First-principles data

| crystal | symmetry | functional | formation energy per atom [eV/atom] |
|---|---|---|---|
| ErCuZn2O4 | P-3m1 | r2SCAN | -2.12 |
| Ti7In2Ga2B8 | P-3m1 | r2SCAN | -0.81 |
| Sr5Zr3F22 | P21212 | r2SCAN | -4.19 |
| NiMn3Mo2N6 | R3m | r2SCAN | -0.49 |
| GeBi4Br2 | R-3m | r2SCAN+D4 | -0.13 |
| RbCoO2 | I-42d | HSE06 | -1.41 |
| Ca6Mg19Al4 | F-43m | r2SCAN | -0.11 |
| ZrSe2 | P-3c1 | optB86b-vdW | -1.35 |
| ZnSnSbAs | Cc | r2SCAN+rVV10 | -0.15 |
| Bi2HfS5 | Pnma | r2SCAN+rVV10 | -0.93 |
| Ca2Ru2Al2B | I4/mmm | PBEsol | -0.43 |
| Gd2Zr2O7 | Ama2 | r2SCAN | -3.74 |
| cuprous phosphate (Cu3PO4) | I-42m | r2SCAN | -1.19 |
| NiZrTe | P-3m1 | r2SCAN | -0.62 |
| Hf3Tl2C2 | P-3m1 | r2SCAN | -0.68 |
| Rb2Ir2Pt2GeSiAs2 | C2 | PBEsol | -0.42 |